Calculated properties

Formula & Space group & Case & Theory & Surface energy [J/m2] \\
\hline
rutile vanadium dioxide(101) surface & P42/mnm, #136 & 4.8 Å film & r2SCAN meta-GGA & 1.00 \\